Computed values

hydroxylated monoclinic ZrO2(-111), with 4.5 bridging OH per nm², Cl atom (bonded to Ta; accepting 2 H bonds from O; one of 3 alike) of intact adsorbed TaCl5, coverage 0.75 per nm²; r²SCAN ΔSCF on r²SCAN+rVV10 geometries (remark: its lab check passed, but had no case like this; a bond of the surface opens); core-level Cl 2p3/2 binding energy (from the vacuum level of the adsorbate-free surface, calibrated to one measured line) 203.67 eV
(111) surface of iridium with 25% of its fcc hollows occupied by oxygen in a 2×2 superstructure, Cl atom (bonded to Ga, and to Ir of the surface) of intact adsorbed GaCl3, adsorption density 0.98 nm⁻²; PBEsol ΔSCF on r²SCAN+rVV10 geometries (remark: its lab check passed, but had no case like this; at best metastable, as a reacted form is lower); core-level Cl 2p3/2 binding energy (from the Fermi level, calibrated to one measured line) 198.58 eV
clean Cu(111), Cl atom (bonded to Al, and to Cu of the surface; Cl-Al 2.17 Å, Cl-surface Cu 2.56 Å; one of 2 alike) of intact adsorbed Al2Cl6, adsorption density 1.14 nm⁻²; PBEsol ΔSCF on r²SCAN+rVV10 geometries (remark: its lab check passed, but had no case like this; partly dissociated, with a bond stretched by over 18%; at best metastable, as a reacted form is lower); core-level Cl 2p3/2 binding energy (from the Fermi level, calibrated to one measured line) 199.17 eV
surface-hydroxylated m-HfO$_{2}$(001) (7.6 OH_br/nm²), Cl atom (in Cl5Si2; bonded to Si, and to Hf of the surface; accepting an H bond from O) of the adsorbed product of the step O-H* + Si2Cl6 → O-Si(SiCl3)Cl2* + HCl (SiCl3 = trichlorosilyl), adsorption density 0.95 nm⁻²; HSE06 ΔSCF on r²SCAN+rVV10 geometries (remark: its lab check passed, but had no case like this; the product may have lower forms); core-level Cl 2p3/2 binding energy (from the vacuum level of the adsorbate-free surface, calibrated to one measured line) 203.93 eV
AlN(10-10), with one F on each top Al and one H on each top N, Cl atom (bonded to Al of the surface; accepting an H bond from N) of reacted BCl3 (split into BCl2F (with F from the slab, with no bond to the surface) and Cl (on Al)), adsorption density 1.08 nm⁻²; HSE06 ΔSCF on r²SCAN+rVV10 geometries (remark: its lab check passed, but had no case like this; other products may be lower); core-level Cl 2p3/2 binding energy (from the vacuum level of the adsorbate-free surface, calibrated to one measured line) 205.12 eV
(2×2)-O/Ru(0001) (0.25 ML, hcp hollow), Cl atom (in Cl4W; bonded to W, and to 2 Ru of the surface; Cl-W 2.57 Å, Cl-surface Ru 2.51 to 2.62 Å) of reacted WCl6 (split into Cl4W (on O and Ru) and 2 × Cl (on Ru)), adsorption density 0.99 nm⁻²; RPBE ΔSCF on r²SCAN+rVV10 geometries (remark: its lab check passed, but had no case like this; other products may be lower); core-level Cl 2p3/2 binding energy (from the Fermi level, calibrated to one measured line) 198.99 eV
fluorinated wurtzite ZnO(10-10) with 11.9 F per nm², Cl atom (in Cl3Zr; bonded to Zr) of reacted ZrCl4 (split into Cl3F2Zr (with F2 from the slab, on O and Zn) and Cl (on Zn)), adsorption density 0.75 nm⁻²; PBEsol ΔSCF on r²SCAN+rVV10 geometries (remark: its lab check passed, but had no case like this; the surface is metastable, as it has a lower form; other products may be lower); core-level Cl 2p3/2 binding energy (from the vacuum level of the adsorbate-free surface, calibrated to one measured line) 205.06 eV
Ge(100)-(2×1) with every dimer capped by one OH and one H, the OH groups aligned on one side of the row, Cl atom (bonded to Ge of the surface; accepting an H bond from O) of reacted ZrCl4 (split into Cl3HOZr (with OH from the slab, on O) and Cl (on Ge)), adsorption density 0.78 nm⁻²; HSE06 ΔSCF on r²SCAN+rVV10 geometries (remark: its lab check passed, but had no case like this; other products may be lower); core-level Cl 2p3/2 binding energy (from the vacuum level of the adsorbate-free surface, calibrated to one measured line) 203.43 eV
bare amorphous Al$_{2}$O$_{3}$ substrate, Cl atom (bonded to Ti; Cl-Ti 2.23 Å) of intact adsorbed TiCl4, adsorption density 0.90 nm⁻²; r²SCAN ΔSCF on r²SCAN+rVV10 geometries (remark: its lab check passed, but had no case like this; one small patch, and a learned potential made the glass; at best metastable, as a reacted form is lower); core-level Cl 2p3/2 binding energy (from the vacuum level of the adsorbate-free surface, calibrated to one measured line) 204.14 eV
Mo(110), with half a layer of O in threefold hollows (2×1), Cl atom (bonded to Mo, and to 2 Mo of the surface) of intact adsorbed MoOCl4, coverage 0.89 per nm²; PBEsol ΔSCF on r²SCAN+rVV10 geometries (remark: its lab check passed, but had no case like this; partly dissociated, with a bond stretched by over 18%; at best metastable, as a reacted form is lower); core-level Cl 2p3/2 binding energy (from the Fermi level, calibrated to one measured line) 198.89 eV
bare CoSi2(111), ending in a Si-Co-Si trilayer, Cl atom (bonded to W; Cl-W 2.30 Å) of intact adsorbed WCl5, coverage 0.91 per nm²; RPBE ΔSCF on r²SCAN+rVV10 geometries (remark: its lab check passed, but had no case like this; may be in another magnetic state; at best metastable, as a reacted form is lower); core-level Cl 2p3/2 binding energy (from the Fermi level, calibrated to one measured line) 197.94 eV
amorphous Ta2O5 with 4.7 OH per nm², Cl atom (in AlCl; bonded to Al) of the adsorbed product of the step O-H* + O-AlMeCl* → (O)2AlCl* + CH4 (earlier: AlMe2Cl monomer binds at O-H and loses Me as CH4), coverage 0.79 per nm²; PBEsol ΔSCF on r²SCAN+rVV10 geometries (remark: its lab check passed, but had no case like this; one small patch, and a learned potential made the glass; the surface is metastable, as it has a lower form; the product may have lower forms); core-level Cl 2p3/2 binding energy (from the vacuum level of the adsorbate-free surface, calibrated to one measured line) 204.19 eV